DFT results

When Sr2Zn(OH)6 (strontium hexahydroxozincate) (P2_1/c) is calculated with r2SCAN meta-GGA, the r.m.s. amplitude of vibration of strontium parallel to the a axis at 298 K is 0.101 Å, the root-mean-square displacement of strontium atoms along b at 298 K is 0.091 Å, the root-mean-square displacement of strontium along the c axis at 298 K is 0.103 Å, the r.m.s. amplitude of vibration of zinc parallel to the a axis at 298 K is 0.151 Å, the root-mean-square displacement of zinc atoms along b at 298 K is 0.125 Å and the root-mean-square displacement of zinc along the c axis at 298 K is 0.111 Å.

When NiSb3Zr5 (P6_3/mcm) is calculated with r2SCAN meta-GGA, the thermal pressure slope ∂P_th/∂T along a at 300 K is 3.0 MPa/K, the ∂P_b/∂T at constant strain at 300 K is 3.0 MPa/K and the thermal pressure slope ∂P_th/∂T along c at 300 K is 4.6 MPa/K.